CrKRbS₃ (C2/c, #15); r2SCAN+rVV10 shifted to the HSE06 gap; refractive index at long wavelengths: 2.41; electronic permittivity: 5.81; refractive index at 589 nm: 2.64; birefringence at long wavelengths: 0.387; birefringence at 589 nm: 0.854; onset of direct absorption at 1 per μm: 1.23 eV
Ba2SrNpO6 (P21/c), 237Np Mössbauer spectrum; r2SCAN; isomer shift against NpAl2 (Np): -63 mm/s
Sr3PtI3 (P21/m); r2SCAN+rVV10; electrons per atom (filled shells, Pt 5d): 9.6; band centre from the Fermi level (filled shells, Pt 5d): -2.93 eV; electrons per atom (filled shells, I 5p): 5.7; band centre from the Fermi level (filled shells, I 5p): -4.30 eV
HfOs2 (P63/mmc); r2SCAN; volume: 17 Å³ per atom
Ga₅PdY₃ (P6̄2m, #189); r2SCAN; interband ε2 (0.5 eV): 24; interband ε2 (0.75 eV): 25; interband ε2 (1 eV): 24; interband ε2 (1.25 eV): 21; interband ε2 (1.5 eV): 24; interband ε2 (2 eV): 25
SrBi₂O₇B₂ (P6₃/m, #176); r2SCAN+rVV10; mean Bader basin volume (Sr): 15.7 Å³; mean Bader basin volume (Bi): 18.0 Å³; mean Bader basin volume (B): 1.6 Å³; mean Bader basin volume (O): 14.1 Å³
LiKB₂Br₈ (R3̄, #148); r2SCAN+rVV10; nearest neighbours (B–Br): 2.01 Å; nearest neighbours (Li–Br): 2.77 Å; nearest neighbours (K–Br): 3.60 Å
CaCo3Rh3As4 (P-6m2); r2SCAN; mean Bader charge (Ca): 1.38 e; mean Bader charge (Co): 0.35 e; mean Bader charge (Rh): -0.39 e; mean Bader charge (As): -0.31 e
Ac2MgGeO6 (P4/mmm); r2SCAN shifted to the HSE06 gap; refractive index at long wavelengths: 2.01; electronic permittivity: 4.04; refractive index at 589 nm: 2.04; birefringence at long wavelengths: 0.011; birefringence at 589 nm: 0.012; Abbe number: 50
Ba2PtBi6 (P-3m1); r2SCAN+rVV10 (remark: metallic, and in good metals electrons carry most of the heat); bulk over shear modulus: 6.65; longitudinal sound speed: 2.41 km/s; transverse sound speed: 0.85 km/s; mean sound speed: 0.97 km/s; Debye temperature: 91 K; minimum lattice thermal conductivity: 0.23 W/(m K)
Mn₄GeSe₈ (R3̄m, #166); r2SCAN; plasma frequency: 2.22 eV; rms Fermi velocity: 3.34 ×10⁵ m/s; resistivity times mean free path: 36.0 ×10⁻¹⁶ Ω m²; lowest plasma frequency: 2.18 eV; highest plasma frequency: 2.29 eV; resistivity times mean free path along best axis: 32.8 ×10⁻¹⁶ Ω m²
SnPt₂Sc (Cmcm, #63); r2SCAN; field gradient Vzz (Sc): 2.93 ×10²¹ V/m²; field gradient's asymmetry (Sc): 0.32; quadrupole coupling size (Sc): 15.6 MHz; highest NQR line (Sc): 3.30 MHz; field gradient Vzz (Sn): 14.1 ×10²¹ V/m²; field gradient's asymmetry (Sn): 0.00